rigid-ion Morse (force field) gives cubic BaSnO3 in Pm-3m (-1.5% uniaxial strain along [110]) a strain energy of 2.377 meV per atom and a tension-positive uniaxial stress of -3.642 GPa.

PET-MAD-S 1.6 (machine-learned potential) gives YAlO3 in R-3c (-2% biaxial strain in the (0001) plane) a strain energy of 13.08 meV per atom and a ⟨σ<sub>∥</sub>⟩ (tension positive) of -10.58 GPa.

Stillinger-Weber (force field) gives a nanosheet of W<sub>2</sub>MoS<sub>3</sub>Se<sub>3</sub> (ε<sub>yy</sub> = +3.6%, other strain components zero, y in-plane and ⊥ shortest lattice vector) a strain energy of 13.81 meV per atom and a σ<sub>2D</sub> (uniaxial, tensile positive) of 3.976 N/m.

PET-OMat-S (machine-learned potential) predicts that Si<sub>3</sub>CGe<sub>2</sub> in P3m1, #156 (+0.75% equibiaxial strain in (0001)) has a strain energy of 1.162 meV per atom and a ⟨σ<sub>∥</sub>⟩ (tension positive) of 1.344 GPa.